First-principles data

Task: estimate the r²SCAN+rVV10 result for a 3-atom Co cluster on Si(100)-(2×1), with one H on each dimer atom (lowest form found, including any reaction with the surface) (remark: this method missed its lab check; an atom lies within the surface; it reacts with the surface, and a lower structure may well be missing; the reference is hcp Co, though this method puts fcc lower).
Answer: per-atom energy with the bulk metal as zero 1.21 eV

Q: What does PBEsol give for W5 cluster adsorbed on the bare TiN(111) surface with Ti termination (lowest form found, unreacted with the surface) (remark: the same calculation in r2SCAN+rVV10 missed its lab check; includes a change of the slab's own moment; the slab's magnetism may be an artefact)?
A: The per-atom energy with the bulk metal as zero is 1.54 eV, the Eb/n relative to isolated gas-phase atoms (positive = bound) is 7.60 eV and the energy cost of dividing into two surface-bound clusters with 3 and 2 atoms is 1.56 eV.

Task: estimate the PBEsol result for a 4-atom Ir cluster on α-cristobalite SiO2(101) with 4.9 F per nm² (lowest form found, unreacted with the surface) (remark: the same calculation in r2SCAN+rVV10 missed its lab check; rests on an intact structure that is metastable against reacting with the surface).
Answer: per-atom energy with the bulk metal as zero 4.05 eV, Eb/n relative to isolated gas-phase atoms (positive = bound) 4.33 eV and energy cost of dividing into two surface-bound clusters with 2 and 2 atoms 5.19 eV

Task: estimate the r²SCAN+rVV10 result for W ad-cluster of 5 atoms on a freestanding MoS2 sheet one layer thick, lacking one in 16 of its top S atoms (lowest form found, unreacted with the surface) (remark: this method missed its lab check; rests on an intact structure that is metastable against reacting with the surface).
Answer: per-atom energy with the bulk metal as zero 2.87 eV and Eb/n relative to isolated gas-phase atoms (positive = bound) 5.48 eV

Task: estimate the r²SCAN+rVV10 result for the clean m-HfO2(-111) surface with an adsorbed Ta_5 cluster (lowest form found, unreacted with the surface) (remark: this method missed its lab check).
Answer: per-atom energy with the bulk metal as zero 2.31 eV and Eb/n relative to isolated gas-phase atoms (positive = bound) 5.99 eV

Q: What does rev-vdW-DF2 give for a supported Cu_2 cluster on a (2×1)-reconstructed Si0.5Ge0.5(100) slab with fully H-capped dimers (one H on each of the two atoms) (lowest form found, unreacted with the surface) (remark: the same calculation in r2SCAN+rVV10 missed its lab check; rests on an intact structure that is metastable against reacting with the surface)?
A: The per-atom energy with the bulk metal as zero is 1.41 eV and the Eb/n relative to isolated gas-phase atoms (positive = bound) is 2.18 eV.